Calculated properties

Within r2SCAN+SOC, a neutral Hf vacancy (next to 6 Hf, 3 Nb and 3 Ti) in Hf2Ti3Nb3C4 (P3m1, trigonal) (periodic cell with 48 atoms) is found to have a density of electronic states g(E) within roughly 0.4 eV on either side of the Fermi level of 0.588 states/eV per atom. Pt2Ag (I4/mmm, tetragonal) was studied in r2SCAN+SOC, where its density of electronic states g(E) within roughly 0.4 eV on either side of the Fermi level equals 0.847 states/eV per atom. Hf5S2Se6Te2 (P3m1) was studied in DFT (LDA), where its density of electronic states g(E) within roughly 0.4 eV on either side of the Fermi level equals 0.217 states/eV per atom. Within HISS, the neutral H interstitial in HfPd2Ag (P4/mmm, tetragonal) (periodic cell with 32 atoms) is found to have a density of electronic states g(E) within roughly 0.4 eV on either side of the Fermi level of 0.259 states/eV per atom. A neutral Sc-on-Ba antisite (site 2 of 2) in Ba3ScBi2O9 (P-3m1) (30-atom cell) was studied in hybrid DFT (HSE06), where its density of electronic states g(E) within roughly 0.4 eV on either side of the Fermi level equals 0.045 states/eV per atom. Within rev-vdW-DF2, Al substituting for Si in SrRh2SiGe (Cmme) (1 in 6) is found to have a density of electronic states g(E) within roughly 0.4 eV on either side of the Fermi level of 0.489 states/eV per atom. Ni substituting for Ir in TiFeIrIn (F-43m, cubic) (1-in-8 replacement) was studied in SOGGA, where its density of electronic states g(E) within roughly 0.4 eV on either side of the Fermi level equals 0.439 states/eV per atom, its degree of spin polarisation around EF equals 6.41 %, its total spin magnetic moment of the cell equals 1.265 μB and its maximum atom-resolved spin moment equals 0.289 μB. Within DFT-PBEsol, MnPt4Pd3 (I4/mmm, tetragonal) is found to have a density of electronic states g(E) within roughly 0.4 eV on either side of the Fermi level of 1.186 states/eV per atom, a degree of spin polarisation around EF of 18.15 % and a maximum atom-resolved spin moment of 3.690 μB. Within rVV10, hexagonal HfB2 is found to have a density of electronic states g(E) within roughly 0.4 eV on either side of the Fermi level of 0.095 states/eV per atom. Zn substituting for In (site 4 of 4) in Ca2LaIn9 (P4/mmm, tetragonal) (1-in-18 replacement) was studied in BEEF-vdW, where its density of electronic states g(E) within roughly 0.4 eV on either side of the Fermi level equals 0.519 states/eV per atom. Ti substituting for vanadium in 1T-VS2 (P-3m1, trigonal) (1-in-9 replacement) was studied in DFT (LDA), where its density of electronic states g(E) within roughly 0.4 eV on either side of the Fermi level equals 0.653 states/eV per atom, its degree of spin polarisation around EF equals 9.40 %, its total spin magnetic moment of the cell equals 4.013 μB and its maximum atom-resolved spin moment equals 0.475 μB. Mn substituting for V in Sc2VAlO6 (R3) (1 in 4) was studied in DFT-PBEsol, where its density of electronic states g(E) within roughly 0.4 eV on either side of the Fermi level equals 0.342 states/eV per atom, its degree of spin polarisation around EF equals 99.96 %, its total spin magnetic moment of the cell equals 10 μB and its maximum atom-resolved spin moment equals 3.885 μB. CrMn2Al (P4/mmm, tetragonal) was studied in BEEF-vdW (remark: doubtful), where its density of electronic states g(E) within roughly 0.4 eV on either side of the Fermi level equals 1.131 states/eV per atom, its degree of spin polarisation around EF equals -30.12 % and its maximum atom-resolved spin moment equals 2.961 μB. Ag substituting for Pt in Ir2Pt (P-3m1, trigonal) (1-in-9 replacement) was studied in DFT-PBEsol, where its density of electronic states g(E) within roughly 0.4 eV on either side of the Fermi level equals 1.125 states/eV per atom. Within r2SCAN+SOC, Ti substituting for Al in Zr3AlC2 MAX phase (P63/mmc, hexagonal) (1-in-6 replacement) is found to have a density of electronic states g(E) within roughly 0.4 eV on either side of the Fermi level of 0.367 states/eV per atom. Within HSEsol, P substituting for N (site 5 of 5) in Hf4Zr3C2N5 (I4mm, tetragonal) (with 20% phosphorus) is found to have a density of electronic states g(E) within roughly 0.4 eV on either side of the Fermi level of 0.227 states/eV per atom. Au substituting for Pd (12-fold site) in Pd5AgSi (P4/mmm, tetragonal) (1-in-20 replacement) was studied in TM, where its density of electronic states g(E) within roughly 0.4 eV on either side of the Fermi level equals 0.505 states/eV per atom. Within DFT (r2SCAN), MgRh2PdB (P2/m, monoclinic) is found to have a density of electronic states g(E) within roughly 0.4 eV on either side of the Fermi level of 0.737 states/eV per atom. Cu substituting for Au in Ca3Pd8Au (R3m, rhombohedral) (1-in-4 replacement) was studied in DFT-PBEsol, where its density of electronic states g(E) within roughly 0.4 eV on either side of the Fermi level equals 0.540 states/eV per atom. Within r2SCAN+SOC, CaPtAl (Pbcm) is found to have a density of electronic states g(E) within roughly 0.4 eV on either side of the Fermi level of 0.422 states/eV per atom. Within GFN1-xTB (tight binding), a neutral Se vacancy (site 8 of 8) in TaWMo2Se8 (Cm, monoclinic) (periodic cell with 24 atoms) is found to have a density of electronic states g(E) within roughly 0.4 eV on either side of the Fermi level of 0.304 states/eV per atom. Within r2SCAN+rVV10, ScTiCu4GaAl (P4/mmm, tetragonal) is found to have a density of electronic states g(E) within roughly 0.4 eV on either side of the Fermi level of 0.290 states/eV per atom. Within r2SCAN+rVV10, Mo3RuCo2Si3 (P3m1, trigonal) is found to have a density of electronic states g(E) within roughly 0.4 eV on either side of the Fermi level of 0.521 states/eV per atom. Within r2SCAN+rVV10, O substituting for N (next to 3 V and 3 W) in CrV2WN4 (P-6m2, hexagonal) (1-in-16 replacement) is found to have a density of electronic states g(E) within roughly 0.4 eV on either side of the Fermi level of 0.551 states/eV per atom.